Simulation summary

Compound, Symmetry, System, Functional, Remark, Surface energy [J/m²]
LaTlSSe, R3m, "(11-20) surface, 8.6 Å film", SevenNet-0 (machine-learned potential), -, 0.51
Zr2GaC, R3m, "(11-20) surface, 4.9 Å film", HISS, doubtful: it includes the strain energy of another functional's geometry, 2.23
Cr4Ru, I4/m, "(100) surface, 6.4 Å film", HSE12s, doubtful: it includes the strain energy of another functional's geometry, 3.38
In2S3, Fddd, "(010) surface, 5.4 Å film", DFT (r2SCAN), -, 0.23
SrMgAu (001), No. 62, 13.4 Å thick, DFT (LDA), doubtful: it includes the strain energy of another functional's geometry, 1.04
Sc₂Zr₂O₇ (010), No. 12, 13.3 Å thick, rSCAN, doubtful: it includes the strain energy of another functional's geometry, 1.18
TlNbOF₄ (100), No. 5, 13.9 Å thick, hybrid DFT (HSE06), doubtful: it includes the strain energy of another functional's geometry, 0.10
Ba₆Au₂Al (100), No. 69, 5.7 Å thick, DFT-PBEsol, -, 0.41
La₃Ni₄Ga₂ (010), No. 12, 6.3 Å thick, vdW-DF2, doubtful: it includes the strain energy of another functional's geometry, 0.87
NaGeP, P63mc, "(10-10) surface, 12.5 Å film", r2SCAN+rVV10, -, 1.01
Hf₂MoZn₂ (100), No. 65, 3.6 Å thick, BEEF-vdW, doubtful: it includes the strain energy of another functional's geometry, 1.76
CoNi₂Se₄ (010), No. 12, 3.6 Å thick, MACE-MPA-0 (machine-learned potential), -, 0.36
Ag₂PbMnCl₆ (101̄0), No. 148, 7.7 Å thick, DFT (r2SCAN), -, 0.16
TaRuAu (100), No. 107, 13.2 Å thick, MACE-MPA-0 (machine-learned potential), -, 2.20
Ti₂Co₃Ge (101̄0), No. 194, 8.3 Å thick, DFT-PBEsol, -, 2.85
Nb₆VPd (100), No. 139, 11.4 Å thick, SG4, doubtful: it includes the strain energy of another functional's geometry, 2.44
YScCu₂Ga₂ (112̄0), No. 164, 6.4 Å thick, HSE12, doubtful: it includes the strain energy of another functional's geometry, 1.67
Ca4N2BrI, R-3m, "(11-20) surface, 9.3 Å film", PET-MAD-S 1.6 (machine-learned potential), -, 0.77
NbW2Mo4, I4mm, "(110) surface, 11.1 Å film", DFT-PBEsol, -, 3.21
Hf3SiC, Cmcm, "(110) surface, 13.0 Å film", SevenNet-l3i5 (machine-learned potential), -, 1.84
NbWMo₂ (110), No. 216, 4.5 Å thick, DFT (r2SCAN), -, 2.94
V₂MoMn (110), No. 216, 4.2 Å thick, N12, doubtful: it includes the strain energy of another functional's geometry, 2.95
full-Heusler HfPd₂Sn (110), -, 6.9 Å thick, DFT (r2SCAN), -, 1.39
Rb₂AgVSe₄ (100), No. 70, 7.4 Å thick, r2SCAN+rVV10, doubtful: it includes the strain energy of another functional's geometry, 0.78
Co₃PdNi₃ (100), No. 107, 3.8 Å thick, WC, doubtful: it includes the strain energy of another functional's geometry, 2.78
CoPt₃Cu₃ (112̄0), No. 160, 6.6 Å thick, DFT (r2SCAN), doubtful, 1.92
CuI2Br, P21/m, "(001) surface, 10.3 Å film", hybrid DFT (HSE06), doubtful: it includes the strain energy of another functional's geometry, 0.14
Nb5IrRh4, P4/mmm, "(101) surface, 11.2 Å film", PET-OMAD-S (machine-learned potential), -, 2.59
UReB₄ (010), No. 65, 13.9 Å thick, r2SCAN+SOC, doubtful: it includes the strain energy of another functional's geometry, 2.80
NbMn4P2, P42/mnm, "(100) surface, 13.4 Å film", DFT-PBEsol, doubtful, 2.63
ordered Hg₀.₇₅Zn₀.₂₅Se₀.₅Te₀.₅ (112̄0), No. 160, 4.4 Å thick, DFT-PBEsol, -, 0.13
ZrV₂Ga₄ (101), No. 139, 8.0 Å thick, DFT-PBEsol, -, 1.76